DFT-PBEsol predicts that CuSi2 (I4/mcm) has a density of states within about 0.2 eV of the Fermi level of 0.413 states/eV per atom.
MACE-MPA-0 (machine-learned potential) gives Li2NbPO6 (R3) a shear modulus (Hill average) of 39.97 GPa, a Young's modulus (Hill average) of 103.6 GPa, an elastic constant C11 of 251.4 GPa, an elastic constant C12 of 118.5 GPa, an elastic constant C13 of 17.45 GPa and an elastic constant C33 of 92.40 GPa.
CHGNet 0.3.0 (machine-learned potential) predicts that hexagonal CrGe3La (P63/mmc) (biaxially strained by -3% in the (0001) plane) has an energy relative to the unstrained cell of 11.64 meV/atom and a mean in-plane stress, positive in tension of -3.673 GPa.
DFT-PBEsol predicts that δ-H2Ti has a density of states within about 0.2 eV of the Fermi level of 0.564 states/eV per atom and a mean Fermi velocity of 1.948 10⁵ m/s.
PBE+D3(BJ) gives a 2D sheet of ordered In0.5Ga0.5S (cell parameters taken from InGaSe2) (remark: without LO-TO splitting) a highest zone-center phonon frequency of 297 cm⁻¹.
SCAN gives SnSb2Se2Te2 (R-3m) (+1.6% biaxial strain in the (0001) plane, other dimensions held) a density of states within about 0.2 eV of the Fermi level of 0.297 states/eV per atom.
PBE+U predicts that orthorhombic HfMnO3 (Pnma) has a largest spin moment on one atom of 4.610 μB.
SevenNet-0 (machine-learned potential) gives rhombohedral AgF2Li (R-3m) an energy relative to the Cm structure of -36.70 meV/atom.
revPBE+D3(BJ) gives cubic perovskite AlLaO3 (biaxially strained by -2% in the (001) plane) (remark: without LO-TO splitting) a highest zone-center phonon frequency of 751 cm⁻¹.
GFN1-xTB (tight binding) predicts that LiAg7 (Fm-3m) has a bulk modulus of 94 GPa.
WC gives CoAl2O4 (Fd-3m) (remark: not the ground state) a net magnetic moment of 0.43 μB per atom.
DFT-PBE gives TaSi7C8 (P3m1) a density of 4.475 g/cm³, a mean distance to the nearest neighbour of 1.912 Å, a lattice constant a of 3.125 Å, a lattice constant c of 20.78 Å and a mean distance from the Ta site to its 4 nearest neighbours of 2.075 Å.